Computed values

r2SCAN+rVV10 run on luzonite-type In₀.₇₅Ga₀.₂₅As(100) slab (P4̄3m, no. 215), terminated by half a plane of In, with 2 As beneath, from the bulk band edges finished: E_vac − E_CBM = 4.43 eV
r2SCAN+U run on BaGdFe2O5 (Pmma), (001) surface, ending in half a plane of Ba2O2 over Fe, from the bulk band edges finished: E_vac − E_CBM = 0.63 eV
HSE06 run on CuSbS₃(011̄2) slab (R3̄, no. 148), S-terminated, with Sb beneath, from the bulk band edges finished: E_vac − E_CBM = 5.07 eV
r2SCAN run on Ni₃Sn(PO₄)₄(010) slab (Pm, no. 6), terminated by 2 O, with Ni₂P₂O₄ beneath, from the bulk band edges finished: E_vac − E_CBM = 7.72 eV
r2SCAN+rVV10 run on AgCrP2S6 (P2/c), (010) surface, ending in Ag over 2 S, from the bulk band edges finished: E_vac − E_CBM = 4.32 eV
HSE06 run on Y₃TaO₇(011) slab (C222₁, no. 20), terminated by 2 O, with O beneath, from the bulk band edges finished: E_vac − E_CBM = 2.08 eV
r2SCAN+rVV10 run on C₁₀H₁₈Cu₂N₄O₁₀(010) slab (P1̄, no. 2), terminated by half a plane of H, with half a plane of H and O beneath, from the bulk band edges finished: E_vac − E_CBM = 3.65 eV
HSE06 run on Cs2Cu3ZrF12 (R-3m), (0001) surface, ending in 3 F over 3 Cu, from the bulk band edges finished: E_vac − E_CBM = 3.49 eV
r2SCAN run on hexagonal perovskite Ba₃LaRu₂O₉(0001) slab, terminated by half a plane of La, with 3 O beneath, from the bulk band edges finished: E_vac − E_CBM = 1.36 eV
r2SCAN run on AgMgF₃(101̄4) slab (R3̄c, no. 167), F-terminated, with AgMgF beneath, from the bulk band edges finished: E_vac − E_CBM = 4.28 eV
HSE06 run on betaII-Li₂ZnSiO₄(010) slab, Li₂O₂-terminated, with ZnSiO beneath, from the bulk band edges finished: E_vac − E_CBM = 1.36 eV
HSE06 run on CaGeO₃ perovskite(100) slab (Pnma, no. 62), terminated by 2 O, with Ca beneath, from the bulk band edges finished: E_vac − E_CBM = 4.07 eV